{"formula": "Li4SnVO6", "sg": "C2", "xc": "r2SCAN+U", "μ_V [Bohr magnetons]": 0.80}
{"formula": "La4CoMn3O12", "sg": "P-1", "xc": "r2SCAN+U", "μ_Co [Bohr magnetons]": 2.54}